Computed values

Mn4Zn2CN [No. 164] / r2SCAN / Mn 3d contribution to N(EF) in states per eV per Mn atom: 0.77 / Zn 3d contribution to N(EF) in states per eV per Zn atom: 0.015 / C 2p contribution to N(EF) in states per eV per C atom: 0.19 / N 2p contribution to N(EF) in states per eV per N atom: 0.086